Computed values

Task: estimate the HSE06 result for PdInPb (Ima2).
Answer: D(E) averaged from about 0.4 eV below to about 0.4 eV above EF 0.322 states/eV per atom, isotropic shear modulus μ (Hill approximation) 30.97 GPa, E_Hill 82.07 GPa, maximum zone-centre vibrational frequency of the computational cell 173.8 cm^-1, PdIn2–PdPb2 mixing energy (I4/mcm endmembers as reference) 0.059 meV per atom and isotropic Poisson ratio (VRH) 0.325

Q: What does PBEsol give for a Mn-for-Ni substitution (site 2 of 3) in orthorhombic Y2Ni4GeSb3 (#21) (1 of 12 replaced)?
A: The D(E) averaged from about 0.4 eV below to about 0.4 eV above EF is 0.503 states/eV per atom, the spin polarisation near the Fermi level is -8.28 %, the net spin magnetisation per cell is 2.994 Bohr magnetons and the maximum local spin moment is 2.868 Bohr magnetons.

Q: What does r2SCAN+D3(BJ) give for hexagonal TaTe2 (#187)?
A: The D(E) averaged from about 0.4 eV below to about 0.4 eV above EF is 0.689 states/eV per atom.

Task: estimate the PBEsol result for a neutral Hf-site vacancy in monoclinic Ti5Hf2C2N5 (#12) (supercell size: 42 atoms).
Answer: D(E) averaged from about 0.4 eV below to about 0.4 eV above EF 0.299 states/eV per atom

Task: estimate the HSE06 result for a neutral Cu-site vacancy (site 2 of 4) in trigonal Au3Cu4InSn8 (#156) (supercell size: 48 atoms).
Answer: D(E) averaged from about 0.4 eV below to about 0.4 eV above EF 0.362 states/eV per atom

Q: What does HSE06 give for a La-for-Ba substitution in cubic BaAgSi (#198) (1 of 8 replaced)?
A: The D(E) averaged from about 0.4 eV below to about 0.4 eV above EF is 0.382 states/eV per atom.

Q: What does PBEsol give for Sr2IrPt3Al4 (P-4m2)?
A: The D(E) averaged from about 0.4 eV below to about 0.4 eV above EF is 0.459 states/eV per atom.

Q: What does PBEsol give for trigonal Nb2W2MoC5 (#156)?
A: The D(E) averaged from about 0.4 eV below to about 0.4 eV above EF is 0.421 states/eV per atom.

Q: What does PBEsol give for W substituting for Cr in CaCrNiAs2 (I-4m2) (1 in 5)?
A: The D(E) averaged from about 0.4 eV below to about 0.4 eV above EF is 0.599 states/eV per atom, the spin polarisation near the Fermi level is 10.32 %, the net spin magnetisation per cell is 8.282 Bohr magnetons and the maximum local spin moment is 1.990 Bohr magnetons.

Q: What does r2SCAN+SOC give for the neutral Pt self-interstitial in tetragonal CaPt2GeSi (#129) (supercell size: 30 atoms)?
A: The D(E) averaged from about 0.4 eV below to about 0.4 eV above EF is 0.375 states/eV per atom.

Task: estimate the r²SCAN result for a Zn-for-Sn substitution in orthorhombic Ba2Ga3Sn (#25) (1 of 4 replaced).
Answer: D(E) averaged from about 0.4 eV below to about 0.4 eV above EF 0.487 states/eV per atom

Q: What does HSE06 give for hexagonal CePdP (#194)?
A: The D(E) averaged from about 0.4 eV below to about 0.4 eV above EF is 0.205 states/eV per atom, the spin polarisation near the Fermi level is 27.04 % and the maximum local spin moment is 0.991 Bohr magnetons.

Q: What does TM give for a neutral Ag-site vacancy in tetragonal Mg6RhAg (#139) (supercell size: 72 atoms)?
A: The D(E) averaged from about 0.4 eV below to about 0.4 eV above EF is 0.356 states/eV per atom.

Q: What does rVV10 give for a Ga-for-Pt substitution (site 1 of 2) in monoclinic SnPt3Se8 (#12) (1 of 6 replaced) (remark: doubtful: it relaxed to a cell whose proportions differ from the given one's by over 8%)?
A: The D(E) averaged from about 0.4 eV below to about 0.4 eV above EF is 0.245 states/eV per atom.

Q: What does HSE12s give for a neutral H interstitial defect in hexagonal MnNi6Zn (#187) (supercell size: 24 atoms)?
A: The D(E) averaged from about 0.4 eV below to about 0.4 eV above EF is 0.238 states/eV per atom, the spin polarisation near the Fermi level is -13.86 %, the net spin magnetisation per cell is 29.52 Bohr magnetons and the maximum local spin moment is 4.208 Bohr magnetons.

Task: estimate the r²SCAN result for a neutral Pd-on-Au antisite in tetragonal PdAuIn4 (#123) (supercell size: 24 atoms).
Answer: D(E) averaged from about 0.4 eV below to about 0.4 eV above EF 0.362 states/eV per atom